DFT results

non-crystalline SiO₂ carrying 4.1 OH per nm² of surface, C atom (bonded to H, C and N; one of 2 alike) of intact adsorbed 1,3-dimethylimidazol-2-ylidene, 0.69 nm⁻² coverage by r²SCAN ΔSCF on r²SCAN+rVV10 geometries (remark: not checked against measurements; one small patch, and a learned potential made the glass; the surface is metastable, as it has a lower form; at best metastable, as a reacted form is lower) → core-level C 1s binding-energy shift (relative to C bonded to H, C and N in gaseous IMe) 1.20 eV, initial-state part of the C 1s shift (relative to C bonded to H, C and N in gaseous IMe) 1.83 eV, final-state (screening) part of the C 1s shift (relative to C bonded to H, C and N in gaseous IMe) -0.63 eV
pristine Cu(111), C atom (bonded to 3 F and C; one of 2 alike) of intact adsorbed hexafluoroacetylacetone (enol), 1.14 nm⁻² coverage by r²SCAN ΔSCF on r²SCAN+rVV10 geometries (remark: not checked against measurements) → core-level C 1s binding-energy shift (relative to C bonded to 3 F and C in gaseous Hhfac, 1.34, 1.34, 1.34 and 1.52 Å from its heavy neighbours, after adding the adsorbate-free surface's work function) -3.01 eV, initial-state part of the C 1s shift (relative to C bonded to 3 F and C in gaseous Hhfac, 1.34, 1.34, 1.34 and 1.52 Å from its heavy neighbours, after adding the adsorbate-free surface's work function) -0.64 eV, final-state (screening) part of the C 1s shift (relative to C bonded to 3 F and C in gaseous Hhfac, 1.34, 1.34, 1.34 and 1.52 Å from its heavy neighbours, after adding the adsorbate-free surface's work function) -2.37 eV
Ru(0001)-(2×2) with 0.25 ML of O in hcp sites, C atom (in C6H18HfN3; bonded to 3 H and N; one of 6 alike) of the adsorbed product of the step Hf(NMe2)4 → Hf(NMe2)3* + NMe2*, 0.99 nm⁻² coverage by RPBE ΔSCF on r²SCAN+rVV10 geometries (remark: not checked against measurements; the product may have lower forms) → ΔBE(C 1s) vs. C bonded to 3 H and N in Hf(NMe2)4(g) after adding Φ of the adsorbate-free surface -0.69 eV
bare Ir(111), C atom (in C14H17Ru; bonded to 3 C and Ru; one of 2 alike) of the adsorbed product of the step Ru(EtCp)2 → C14H17Ru* + H* (Ru(EtCp)2 dissociates at a C-H bond of an ethyl's CH3), coverage 0.98 per nm² by PBEsol ΔSCF on r²SCAN+rVV10 geometries (remark: not checked against measurements; the product may have lower forms) → core-level C 1s binding-energy shift (relative to C bonded to 3 C and Ru in gaseous Ru(EtCp)2, after adding the adsorbate-free surface's work function) 0.11 eV
bare α-Al2O3(0001), C atom (bonded to 3 H and C) of intact adsorbed EtCOOH, coverage 0.73 per nm² by HSE06 ΔSCF on r²SCAN+rVV10 geometries (remark: not checked against measurements; at best metastable, as a reacted form is lower) → core-level C 1s binding-energy shift (relative to C bonded to 3 H and C in gaseous EtCOOH) -0.10 eV
4H-SiC(0001), with one OH on each top Si atom, C atom (in C5H9N2, which has no bond to the surface; bonded to H, C and N; one of 2 alike) of reacted 1,3-dimethylimidazol-2-ylidene (turned into C5H9N2 (with H from the slab, with no bond to the surface)), coverage 1.02 per nm² by r²SCAN ΔSCF on r²SCAN+rVV10 geometries (remark: not checked against measurements; an idealized termination; other products may be lower) → core-level C 1s binding-energy shift (relative to C bonded to H, C and N in gaseous IMe) 1.57 eV, initial-state part of the C 1s shift (relative to C bonded to H, C and N in gaseous IMe) 2.48 eV, final-state (screening) part of the C 1s shift (relative to C bonded to H, C and N in gaseous IMe) -0.91 eV
Si(100)-(2×1):Cl with Cl–Si–Si–Cl dimers, C atom (in C2H6Al; bonded to 3 H and Al; one of 2 alike) of reacted AlMe3 (split into C2H6AlCl (with Cl from the slab, with no bond to the surface) and CH3 (on Si)), 0.85 nm⁻² coverage by PBEsol ΔSCF on r²SCAN+rVV10 geometries (remark: not checked against measurements; other products may be lower) → C 1s CLS (reference: C bonded to 3 H and Al in TMAl gas) -0.65 eV
clean monoclinic HfO₂(001) surface, C atom (in C2H5O; bonded to 3 H and C) of reacted EtOH (split into C2H5O (on Hf) and H (on O)), 0.95 nm⁻² coverage by HSE06 ΔSCF on r²SCAN+rVV10 geometries (remark: not checked against measurements; the surface is metastable, as it has a lower form; other products may be lower) → core-level C 1s binding-energy shift (relative to C bonded to 3 H and C in gaseous EtOH) -0.45 eV
O-covered Mo(110) (0.50 ML, threefold sites, 2×1), C atom (bonded to H, O and C, and to Mo of the surface) of intact adsorbed benzaldehyde, 0.89 nm⁻² coverage by r²SCAN ΔSCF on r²SCAN+rVV10 geometries (remark: not checked against measurements) → core-level C 1s binding-energy shift (relative to C bonded to H, O and C in gaseous benzaldehyde, after adding the adsorbate-free surface's work function) -3.74 eV, initial-state part of the C 1s shift (relative to C bonded to H, O and C in gaseous benzaldehyde, after adding the adsorbate-free surface's work function) -0.34 eV, final-state (screening) part of the C 1s shift (relative to C bonded to H, O and C in gaseous benzaldehyde, after adding the adsorbate-free surface's work function) -3.40 eV
bare RuAl (110) substrate, C atom (bonded to 2 H, C and Al) of intact adsorbed AlEt3, 1.00 nm⁻² coverage by PBEsol ΔSCF on r²SCAN+rVV10 geometries (remark: not checked against measurements) → core-level C 1s binding-energy shift (relative to C bonded to 2 H, C and Al in gaseous AlEt3, after adding the adsorbate-free surface's work function) -1.14 eV
clean CoSi₂(111) surface with Si–Co–Si trilayer termination, C atom (bonded to 2 O and C, and to Si of the surface) of intact adsorbed CF3COOH, 0.91 nm⁻² coverage by RPBE ΔSCF on r²SCAN+rVV10 geometries (remark: not checked against measurements; at best metastable, as a reacted form is lower) → vacuum-referenced C 1s binding-energy shift (work function of the adsorbate-free surface added) vs. gas-phase CF₃COOH (C bonded to 2 O and C) -3.84 eV